Compound & Case & Theory & Remark & QTAIM charge of the kicked Ge atom prior to the kick [e] & avg. Bader charge (bonded Ge neighbors, pre-kick) [e] \\
\hline
Ge(100)-(2×1) in the aligned arrangement of OH and H, one of each per dimer, the OH all on the same side of the row & recoil ejection of GeH from the surface, whole GeH group kicked along the outward surface normal, 3 Ge–Ge bonds to the surface, group's Ge atom 2.12 Å below the topmost atom, 1.28 nm² cell, 0 K & r²SCAN & Bader's method divides the host's own bonds unreliably & 0.28 & 0.19 \\